First-principles data

α-quartz SiO₂ (space group P3₂21), Hf-S pair (HfSi–SO), charge -1, spin 1/2, about C1 symmetry, nucleus: Hf with 3 O at 1.94 to 1.97 Å and 1 S at 2.42 Å, part of the defect and with the most spin by PBEsol on HSE06 geometries (remark: hardly checked against measurements for such a metal; this charge is never the stable one; the orbital term is left out, and may be large; the isotropic part lacks core polarization) -> ¹⁷⁷Hf isotropic hyperfine parameter a_iso 281 MHz, dipolar ¹⁷⁷Hf hyperfine coupling constant T (A∥ = a_iso + 2T) 15.8 MHz
(001) superlattice composed of the perovskites SrZrO₃ and BaZrO₃, fully relaxed P21/m cell, repeat of 1 + 1 cation layers by GGA-PBEsol (remark: not checked against measurements) -> calculated band gap 3.45 eV
monoclinic ordered Sc₀.₁₂₅Al₀.₈₇₅N (space group Cm), Ar interstitial (Arᵢ), alloy with an ordered atomic arrangement by DD-RSH-CAM (remark: the carriers may be the host's own; a lower state may be missing; a further charge may be stable; this method missed its lab check) -> lowest charge state that is stable 0.00 e
sphalerite-type ZnS(110) with one H₂S for each top-layer Zn, one third of them dissociated into SH and H, C atom (in C2H6In; bonded to 3 H and In; one of 2 alike) of the adsorbed product of the step S-H* + InMe3 → S-InMe2* + CH4, coverage = 0.82/nm2 by r2SCAN+rVV10 (remark: the surface is metastable, as it has a lower form; the product may have lower forms) -> bond length d(C-H) 1.09 Å, bond length d(C-In) 2.15 Å, height h above the top non-H atom of the adsorbate-free slab 2.5 Å
bulk ZnSe (F-43m) in which Sb substitutes for 6.25% of the Se (N_Sb = 1.4×10²¹ cm⁻³), periodically repeated neutral dopants, lattice constants fixed at the undoped r2SCAN values, no SOC by r2SCAN meta-GGA (remark: not checked against measurements; its carriers are neither clearly free nor bound) -> doping-induced conduction band edge shift (aligned at the host cores) 0.203 eV, spectral weight retained by the conduction band edge 95 %, Sb character of the CBM 2.9 %
hydroxylated (111)-oriented slab of bixbyite In₂O₃ with 3.4 bridged OH groups per nm², Cl atom (bonded to 2 In of the surface) of reacted SiMe3Cl (split into C3H9Si (on O) and Cl (on In)), coverage = 0.56/nm2 by PBEsol ΔSCF on r2SCAN+rVV10 geometries (remark: its lab check passed, but had no case like this; other products may be lower) -> Cl 2p3/2 core-level binding energy (CLBE, from the surface's pre-adsorption vacuum level, aligned to one measured peak) 202.40 eV
adsorbate-free Pt (111) facet, C atom (in CO; bonded to O, and to 3 Pt of the surface; one of 2 alike) of the adsorbed product of the step W(CO)5* → W(CO)4* + CO* (earlier: W(CO)6 dissociates at its bond to CO), coverage = 0.94/nm2 by RPBE ΔSCF on r2SCAN+rVV10 geometries (remark: its lab check passed, but had no case like this; the program warned about the relaxation's electronic state; the product may have lower forms) -> BE(C 1s) relative to the Fermi edge with single-line experimental calibration 285.67 eV
reaction Al(hfac)Cl* → AlCl* + hfac* on Al/Cu-terminated η2-CuAl(001) (axes b < c < a), hfac: hexafluoroacetylacetonate by harmonic transition-state theory on RPBE//rev-vdW-DF2 (remark: the saddle has no imaginary mode on a rigid slab; the barrier may be too low, as DFT didn't follow the whole path) -> decadic logarithm of the forward rate coefficient in s⁻¹ at 200 °C -1.4, decadic logarithm of the forward rate coefficient in s⁻¹ at 300 °C 1.2, decadic logarithm of the forward rate coefficient in s⁻¹ at 400 °C 3.1, log₁₀(k_−1/s⁻¹), reverse step, per site with θ = 1 for each reacting adsorbate, T = 300 °C 8.4
Pca2₁ HfO₂ with Y on 6.25% and V on 6.25% of the cation sites, zero stress, single Hf₂₈Y₂V₂O₆₄ SQS, single domain, axis 1 ∥ long axis, axis 3 ∥ P (fluorite reference) by r2SCAN+rVV10 -> clamped-ion elastic stiffness C33 451 GPa
H-capped Si(111) (one H per top Si) after extra H uptake of 10.4 per nm², recoil ejection of H from the surface, H recoil perpendicular to and away from the surface, outermost site, 1 H–Si surface bond, cell area 1.15 nm², 0 K by r2SCAN molecular dynamics (remark: not checked against measurements) -> estimated asymptotic outward kinetic energy of H for an initial recoil energy of 3.809 eV 0.08 eV, estimated asymptotic outward kinetic energy of H for an initial recoil energy of 5.421 eV 1.73 eV
Si_2Ge≡Ge• dangling bond with added Cl, near the SiO₂/relaxed Si₀.₇₅Ge₀.₂₅(001) interface, within Si₀.₇₅Ge₀.₂₅, 0.9 Å from interface no. 1 by r2SCAN meta-GGA (remark: one site in one model; the site was built around H, so may be tight; a lower structure may be missing; not checked against measurements) -> passivation reaction energy relative to Cl₂ molecules, with the Fermi level at Si₀.₇₅Ge₀.₂₅ midgap (negative if exothermic) -2.06 eV, reaction energy for defect + HCl → passivated defect + 1/2 H₂ (negative if exothermic), Fermi level at midgap of Si₀.₇₅Ge₀.₂₅ -1.10 eV
amorphous phase of In-Ga-Zn-O with 2:1:1 cation stoichiometry, O atom (bonded to 1 In, 1 Ga and 1 Zn; 3.99 Å from the defect) at an O vacancy with one H 2.3 Å away (charge -1; as H on metal; the missing O was bonded to 1 In and 2 Ga; the metals nearest to the vacant site are Ga at 1.7 Å, In at 1.7 Å, Ga at 2.2 Å, Zn at 3.2 Å and In at 3.2 Å) by r2SCAN meta-GGA (remark: such values missed their lab check; a learned potential made the glass; it may ionize in a larger cell; metals trap two of the electrons, and in HSE06 such forms are almost never as stable as charge +1) -> ¹⁷O QCC (C_Q) 5.01 MHz, EFG tensor asymmetry 0.73
β-Ga₂O₃ (space group C2/m), Cd dopant on a Ga site (CdGa), Ga sublattice position coordinated by 6 O atoms, mean separation 2.00 Å, total spin magnetization 2 μB (charge state +1), 1 μB (charge state 0) by HISS (remark: the carrier moves to other atoms on the way, and a lower barrier may exist; the host also self-traps holes; such barriers missed their lab check, and real ones can be far lower) -> classical activation energy for hole capture at charge 0, from the CC diagram 0.01 eV, Marcus activation energy for hole capture by the defect in charge state 0 0.00 eV
homogeneous gas reaction in which CoH(PF₃)₃ oxidatively adds CH₄ to afford CoH₂(CH₃)(PF₃)₃ by ωB97M-V//ωB97X-D3(BJ) (remark: this method missed its lab check on transition metals' reaction enthalpies; the path may end in a higher isomer of the product) -> ΔH of reaction at 298 K 8.9 kJ mol⁻¹, free enthalpy of reaction ΔrG at 100 °C and 1 bar 68.1 kJ mol⁻¹, free enthalpy of reaction ΔrG at 200 °C and 1 bar 83.7 kJ mol⁻¹, free enthalpy of reaction ΔrG at 300 °C and 1 bar 99.0 kJ mol⁻¹, free enthalpy of reaction ΔrG at 400 °C and 1 bar 114.0 kJ mol⁻¹
reaction Ir(EtCp)(cod)* → Ir(cyclo[CCH2CH2CHCHCH2CH2CH])(EtCp)* + H* on Ir(211) precovered with 7.7 NH per nm², 1.82 nm² cell, cod: 1,5-cyclooctadiene by optB88-vdW//rev-vdW-DF2 (remark: the same calculation in rev-vdW-DF2 missed its lab check on clean surfaces' barriers; any barrier to entering the layer is left out) -> TS energy vs. gas-phase reactant -0.30 eV
ferroelectric LiTaO3 (space group R3c), Ga on Ta's site by r2SCAN with HSE06 band edges (remark: the host's gap is unsure; the carriers probably lie mostly on the host's atoms) -> charge-state transition level (3+/2+) referenced to the VBM 1.11 eV, charge-state transition level (3+/2+) under the CBM 4.33 eV, charge-state transition level (2+/2-) referenced to the VBM 1.35 eV, charge-state transition level (2+/2-) under the CBM 4.08 eV
adsorbate-free Ag (111) facet, Cl atom (in Cl4Mo; bonded to Mo, and to 2 Ag of the surface) of the adsorbed product of the step MoCl5 → MoCl4* + Cl*, coverage = 0.87/nm2 by PBEsol ΔSCF on r2SCAN+rVV10 geometries (remark: not checked against measurements; may be in another magnetic state; the product may have lower forms) -> Cl 2p3/2 binding energy shift relative to Cl bonded to H in gas-phase HCl (work function of the adsorbate-free surface added) -5.47 eV
hydroxylated (001) surface of monoclinic HfO₂, with 7.6 bridging OH per square nanometre, ordered monolayer of the aminosilane C16H37NSi (O-H* + R-SiMe2(NMe2) → O-SiMe2R* + HNMe2, R = dodecyl), areal density 2.53 nm⁻², 2-molecule supercell by r2SCAN+rVV10 on rev-vdW-DF2 geometries (remark: this kind of calculation missed its lab check; such changes were mostly too negative) -> work function shift relative to the uncoated surface, from the vacuum potential step in the absence of band bending -0.32 eV
paraguanajuatite (Bi₂Se₃), Pd interstitial (Pdᵢ), growth conditions chosen to minimise the dopant's formation energy, Pd chemical potential -0.36 eV referenced to the element by r2SCAN+rVV10 with HSE06 band edges (remark: a lower state may be missing; not checked against measurements) -> formation energy at the VBM for charge state +3 0.27 eV, formation energy at the VBM for charge state +2 0.27 eV, formation energy at the VBM for charge state +1 0.50 eV, formation energy at the VBM for charge state 0 0.95 eV, energy of defect formation with the Fermi level at the gap centre 0.90 eV
a Ga vacancy near the interface of SiO2 on the polar faces of GaN, 1.2 Å into the GaN from interface 2, the N face, (000-1), of GaN against SiO2, at a site bonded to 4 N by HISS (remark: one site in one model; the defect moves or rebonds away from this site; includes a wider rearrangement of the stack; not converged with the cell's size; an unsure charge correction; the same calculation in HSE06 missed its lab check) -> thermodynamic charge transition level ε(0/-3) referenced to the GaN valence band maximum 2.46 eV
amorphous phase of In-Ga-Zn-O with 2:3:1 cation stoichiometry, O atom (bonded to 2 In, 1 Ga and 1 Zn; 2.71 Å from the defect) at an O vacancy (charge 0; the missing O was bonded to 1 In, 1 Ga and 1 Zn; nearest metals In at 1.8 Å, Ga at 2.0 Å, Zn at 2.2 Å, In at 3.3 Å and In at 3.5 Å) by r2SCAN meta-GGA (remark: such values missed their lab check; a learned potential made the glass; includes a lasting rearrangement of the glass) -> ¹⁷O QCC (C_Q) -1.87 MHz, EFG tensor asymmetry 0.87
an O vacancy holding one H in amorphous Ga-Sn-Zn oxide (Ga:Sn:Zn = 1:2:4), mean over sites by r2SCAN meta-GGA (remark: a learned potential made the glass; not checked against measurements) -> lowest Eb, metal-bound H → OH, single hop, charge +1 1.35 eV, minimum one-step diffusion barrier for H hopping between metal neighbors in the +1 charge state 1.49 eV
O-deficient site (V_O) with added S close to the a-HfO₂/a-InGaZnO₄ interface, within non-crystalline HfO₂, 0.0 Å from interface no. 1 by r2SCAN meta-GGA (remark: one site in one model; a metastable level in HSE06; the glass itself may hold the carrier; the passivant doesn't stay bonded at the defect; includes a wider rearrangement of the stack; the same calculation in HSE06 missed its lab check) -> ε(+5/+4) − E_VBM, a-InGaZnO₄ 0.68 eV
initially bare Si0.5Ge0.5(100), with buckled dimers (p(2×2)), after adsorbing 1.6 Cl per nm², removal of one surface atom as SiCl(g), 1.23 nm² cell by RPBE//r2SCAN+rVV10 (remark: not checked against measurements; an upper bound; one random arrangement of the alloy) -> minimum removal energy over the sites sampled, any ligands coming from the surface 3.94 eV